DFT results

## orthorhombic WHfO₅ [Pmm2, No. 25], N substitutional on O (site 6 of 6), 10% N substitution
PBEsol results
lattice parameter along the a axis: 3.833 Å
lattice parameter b: 13.38 Å
⟨d⟩ from the doped site to its 2 NNs: 2.018 Å
ΔV/V (per-atom volumes): 2.092 %

## ScInSiGeO7 [P1]
PBE results
lattice parameter along the a axis: 4.872 Å
lattice parameter b: 5.505 Å
unit-cell parameter c: 5.509 Å

## TiNb3Al2C2 [P3m1]
r²SCAN results
lattice parameter along the a axis: 3.085 Å
unit-cell parameter c: 13.93 Å

## GaAl2As3 [P3m1], Si substituting for Ga (site 2 of 2), 1 in 8
PBE results
lattice parameter along the a axis: 4.060 Å
unit-cell parameter c: 19.96 Å
⟨d⟩ from the doped site to its 4 NNs: 2.437 Å
ΔV/V (per-atom volumes): 0.113 %

## hexagonal tantalum(IV) selenide [P6₃/mmc, No. 194], Bi substitutional on Se, 1 in every 16 substituted
PBE+D3(BJ) results
lattice parameter along the a axis: 3.392 Å
unit-cell parameter c: 12.97 Å
⟨d⟩ from the doped site to its 3 NNs: 3.062 Å
ΔV/V (per-atom volumes): 0.435 %

## C40 vanadium disilicide
r²SCAN results
lattice parameter along the a axis: 4.534 Å
unit-cell parameter c: 6.322 Å
measured: a = 4.562, c = 6.359 Å (hexagonal, CrSi2 type)

## trigonal Sn₂TiSe₆ [P-3m1, No. 164], Bi substitutional on Sn, 1 in every 8 substituted
PBE+D3(BJ) results
lattice parameter along the a axis: 3.760 Å
⟨d⟩ from the doped site to its 6 NNs: 2.821 Å
ΔV/V (per-atom volumes): 0.466 %

## orthorhombic CoFe [Cmmm, No. 65]
PBE results
lattice parameter along the a axis: 2.824 Å
lattice parameter b: 4.043 Å
unit-cell parameter c: 3.998 Å
D_calc: 8.353 g/cm3
average distance from each atom to its closest neighbor: 2.447 Å
shortest nearest-neighbor distance: 2.447 Å
measured: CoFe (phase not stated): density = 8.3 g/cm³ (Permendur, nominal 50% Co)

## monoclinic Sn₂CuPdAg₄ [Pm, No. 6], Zn substitutional on Pd, 1 in every 4 substituted
PBEsol results
lattice parameter along the a axis: 5.011 Å
lattice parameter b: 4.638 Å
unit-cell parameter c: 5.880 Å
⟨d⟩ from the doped site to its 12 NNs: 2.906 Å
ΔV/V (per-atom volumes): 0.584 %

## marcasite chromium diantimonide, Se substitutional on Sb, 1 in every 16 substituted
PBE results
remark: not the ground state
lattice parameter along the a axis: 5.853 Å
lattice parameter b: 6.827 Å
unit-cell parameter c: 3.525 Å
⟨d⟩ from the doped site to its 4 NNs: 2.610 Å
ΔV/V (per-atom volumes): -1.002 %

## rhombohedral NbTaCN [R3m, No. 160]
PBEsol results
lattice parameter along the a axis: 3.127 Å
unit-cell parameter c: 15.36 Å
D_calc: 11.49 g/cm3
average distance from each atom to its closest neighbor: 2.179 Å
shortest nearest-neighbor distance: 2.154 Å

## orthorhombic copper silver sulfide [Pnma, No. 62], Cd substitutional on Cu, 1 in every 8 substituted
PBE results
lattice parameter along the a axis: 8.682 Å
lattice parameter b: 4.032 Å
unit-cell parameter c: 6.671 Å
⟨d⟩ from the doped site to its 3 NNs: 2.592 Å
ΔV/V (per-atom volumes): 4.599 %